formula & case & functional & remark & nearest Rh neighbor distance of the Ge solute [Å] & Bader charge of solute Ge [e] & magnetic moment of the Ge solute (Hirshfeld) [μB] & V$_{Voronoi}$ of the Ge solute [Å3] \\
\hline
interfacial Ge in the Rh(111)/Ti-TiN(111) coincidence interface (Ti-terminated TiN) & most stable site, one solute atom per 1.00 nm², matched at 16:13 surface cells, rotated by 13.9°, TiN strained by -0.4% and -0.4% & r²SCAN & an idealized interface, with no sites tried inside the TiN & 2.65 & 0.40 & 0.00 & 14.0 \\